Within r2SCAN, Al diffusion by exchange with a vacancy in TaN in P6̄m2 (on N's site, paired with a vacancy of N) (remark: not checked against measurements; an upper bound; activation energies built on it missed their lab check) is found to have an in-plane migration barrier, (001) plane of 4.19 eV, an upper bound on the migration barrier for three-dimensional diffusion of 5.77 eV and a highest transition-state energy among the impurity hops, referenced to the ground-state impurity–vacancy complex of 1.18 eV.

La–vacancy pair on the Si sublattice in LaSi₂ in I4₁/amd was studied in r2SCAN (remark: this method missed its lab check on diffusion in compounds; uses lower magnetic states in which it wasn't relaxed), where its Em in the basal plane equals 2.71 eV, its Ea for diffusion in the a–b plane, formation energy included, stoichiometric material at 300 °C equals 7.19 eV, its in-plane (basal) migration barrier Em (reference: lowest metastable intermediate on the path) equals 1.87 eV, its migration barrier along c equals 2.71 eV, its Q∥c (formation plus migration), stoichiometric crystal at 300 °C equals 7.19 eV and its activation energy for c-axis migration, measured from the lowest-lying metastable configuration on the path equals 1.87 eV.

Cu diffusion by exchange with a vacancy in TiC in Fm3̄m (on Ti's site, paired with a vacancy of Ti) was studied in RPBE on r²SCAN geometries (remark: not checked against measurements; a lower path may be missing; activation energies built on it missed their lab check), where its diffusion barrier along [111] equals 3.91 eV, its upper bound on the migration barrier for three-dimensional diffusion equals 3.91 eV and its highest transition-state energy among the impurity hops, referenced to the ground-state impurity–vacancy complex equals 2.33 eV.

Ru diffusion by exchange with a vacancy in Cu in Fm3̄m (on Cu's site, paired with a vacancy of Cu) was studied in optB86b-vdW on r²SCAN geometries (remark: not checked against measurements), where its migration energy for three-dimensional diffusion equals 1.19 eV, its highest transition-state energy among the impurity hops, referenced to the ground-state impurity–vacancy complex equals 1.19 eV and its solute–vacancy binding energy (positive = attractive) equals 0.01 eV.

Al-La divacancy in Al2La in Fd-3m was studied in PBEsol (remark: the same calculation in r2SCAN missed its lab check on diffusion in compounds), where its activation barrier for hopping equals 0.86 eV and its activation enthalpy of diffusion, ΔHf + ΔHm, at stoichiometry and 300 °C equals 3.58 eV.

Interstitial Li diffusion in Ti₂N in P4₂/mnm was studied in r2SCAN (remark: not checked against measurements; too small to resolve in some methods), where its diffusion barrier along [001] equals 0.02 eV and its migration energy for three-dimensional diffusion equals 1.08 eV.

Interstitial In diffusion in WSi₂ in I4/mmm was studied in optB86b-vdW on r²SCAN geometries (remark: not checked against measurements; a lower, disordered structure isn't counted), where its in-plane migration barrier, (001) plane equals 1.84 eV and its upper bound on the migration barrier for three-dimensional diffusion equals 3.41 eV.

Co migration by the interstitial mechanism in zinc-blende SiGe in F-43m (an ordered alloy, path: the lowest for long-range travel, charge +1) was studied in HSE06 (remark: not checked against measurements), where its activation barrier for hopping equals 0.75 eV.

Within PBEsol, the Al self-interstitial (Alᵢ) in Pt₂Al₃ in P3̄m1 (remark: the same calculation in r2SCAN missed its lab check on diffusion in compounds) is found to have an Em in the basal plane of 1.03 eV, an Ea for diffusion in the a–b plane, formation energy included, stoichiometric material at 300 °C of 2.24 eV, a migration barrier along c of 0.60 eV and a Q∥c (formation plus migration), stoichiometric crystal at 300 °C of 1.81 eV.

Ti diffusion by exchange with a vacancy in MoN in Pnma (on Mo's site, paired with a vacancy of Mo, axes b < c < a) was studied in PBEsol on r²SCAN geometries (remark: not checked against measurements; the perfect host can distort, which makes this less sure; activation energies built on it missed their lab check), where its in-plane migration barrier, (100) plane equals 3.10 eV, its upper bound on the migration barrier for three-dimensional diffusion equals 3.42 eV and its highest transition-state energy among the impurity hops, referenced to the ground-state impurity–vacancy complex equals 2.55 eV.

Pd–vacancy pair on the Si sublattice in Pd₂Si in P6̄2m was studied in r2SCAN (remark: this method missed its lab check on diffusion in compounds; may not be converged with the cell's size; the crystal distorts easily, so it may depend on the cell), where its migration barrier along c equals 0.33 eV and its Q∥c (formation plus migration), stoichiometric crystal at 300 °C equals 3.31 eV.

Diffusion of the Cu_W-Vac_W complex in W (path: the lowest for long-range travel) was studied in r2SCAN, where its activation barrier for hopping equals 1.94 eV.

Within RPBE, Nb migration by the vacancy mechanism in C54 TiSi2 in Fddd (path: the lowest for long-range travel, on Ti's site, paired with a vacancy of Ti) (remark: not checked against measurements) is found to have an activation barrier for hopping of 4.49 eV.

The Si self-interstitial (Siᵢ) in ZrSi in Cmcm was studied in r2SCAN (remark: this method missed its lab check on diffusion in compounds; a lower path may exist), where its b-axis migration barrier equals 2.68 eV and its b-axis diffusion activation energy, E_f + Em, stoichiometric crystal at 300 °C equals 7.36 eV.

Within PBEsol, the Ti vacancy at the Si-terminated TiSi(110) surface (FeB structure) (top atoms shifted to the lowest form found in the cut's own cell) (remark: the same calculation in r2SCAN missed its lab check on pure metals' adatoms; a lower path may exist; uses lower magnetic states in which it wasn't relaxed; this form of the face wouldn't be stable in equilibrium) is found to have a diffusion barrier Em along [001] of 2.87 eV, an E_f + Em, diffusion ∥ [001], stoichiometric, 300 °C of 3.67 eV, a migration energy Em for motion across [001] of 3.30 eV and an activation energy for diffusion perpendicular to [001] (formation + migration), stoichiometric crystal at 300 °C of 4.11 eV.

Within DD-PBE0, diffusion of the O self-interstitial along the Σ5 (210)[001] symmetric tilt grain boundary in rock-salt MgO (charge -2) (remark: not checked against measurements; no finite-size charge correction) is found to have a diffusion barrier along [001] of 0.16 eV, a diffusion barrier along [12̄0] of 1.84 eV and a lowest activation energy for migration along the boundary minus that in the bulk of -0.18 eV.

The Al self-interstitial (Alᵢ) in RuAl in Pm3̄m was studied in r2SCAN (remark: this method missed its lab check on diffusion in compounds; its lowest form is Al on Ru's site plus Ru interstitial; a lower path may exist; uses lower magnetic states in which it wasn't relaxed), where its activation barrier for hopping equals 0.54 eV, its activation enthalpy of diffusion, ΔHf + ΔHm, at stoichiometry and 300 °C equals 5.73 eV and its transition-state energy referenced to the unreconstructed defect equals 0.21 eV.

Within RPBE on r²SCAN geometries, interstitial Zn diffusion in NiSi in Pnma (axes b < a < c) (remark: not checked against measurements) is found to have a diffusion barrier along [010] of 1.27 eV, an in-plane migration barrier, (100) plane of 1.45 eV, a migration energy for three-dimensional diffusion of 1.66 eV and a highest saddle-point energy along the Zn diffusion path relative to bulk Zn of 3.51 eV.

the Rh atom adsorbed on the mixed Rh–Si termination of MnP-type RhSi(010) (ideal cut) was studied in PBEsol (remark: the same calculation in r2SCAN missed its lab check on pure metals' adatoms), where its diffusion barrier Em along [100] equals 1.21 eV and its E_f + Em, diffusion ∥ [100], stoichiometric, 300 °C equals 1.55 eV.

Within RPBE, an adsorbed titanium atom on the Al-terminated (103) facet of Al₃Ti in the D0_22 phase (ideal cut, lowest-energy termination) (remark: the same calculation in r2SCAN missed its lab check on pure metals' adatoms; its lowest form is Ti on Al's site plus Al adatom; uses lower magnetic states in which it wasn't relaxed; this ideal face wouldn't be stable in equilibrium) is found to have a diffusion barrier Em along [010] of 1.17 eV, an E_f + Em, diffusion ∥ [010], stoichiometric, 300 °C of 2.04 eV and an E‡ for migration parallel to [010], relative to the unreconstructed defect configuration of 0.67 eV.

Within r2SCAN, interstitial Ge diffusion in GaAs (path: the lowest for long-range travel, charge +2) is found to have an activation barrier for hopping of 1.34 eV.

Br migration by the interstitial mechanism in alpha-Al2O3 in R-3c (path: the lowest for long-range travel, charge +1) was studied in r2SCAN (remark: not checked against measurements), where its activation barrier for hopping equals 1.53 eV.

Within PBEsol, interstitial Li diffusion in ferroelectric orthorhombic HfO₂ (path: the lowest for long-range travel along one line, charge +1) (remark: not checked against measurements) is found to have an activation barrier for hopping of 1.13 eV, a ΔVm (> 0 if the migration barrier rises under compression) of 0.1 Å³, a slope of migration energy vs. tensile biaxial strain in the (001) plane of -9 meV/% and a change in migration barrier per unit tensile strain, uniaxial stress along [100] of -12 meV/%.

Interstitial Cu diffusion in ZrB₂ in P6/mmm was studied in PBEsol on r²SCAN geometries (remark: not checked against measurements), where its in-plane migration barrier, (001) plane equals 2.26 eV, its migration energy for three-dimensional diffusion equals 2.51 eV, its relative energy of the true interstitial configuration, referenced to the most stable configuration with the atom on a host site equals 2.03 eV and its direct interstitial hopping barrier (no intermediate substitutional configuration) equals 0.23 eV.